First-principles data

At the PBEsol ΔSCF on r2SCAN geometries level, a Pt atom (bonded to 12 Pt at 2.74 to 2.85 Å; 4.6 Å into the electrode from the electrode's outer plane) in a stack of monoclinic HfO2(010) between Pt(111) electrodes (remark: atoms' shifts narrowly missed their lab check; one small model of the interface) shows a shift in Pt 4f binding energy from its average over the electrode's interior platinum atoms of -0.01 eV, an initial-state ΔBE(Pt 4f) vs. mean line in the electrode interior of -0.01 eV and a Pt 4f ΔBE (screening contribution, vs. electrode-interior average) of 0.00 eV.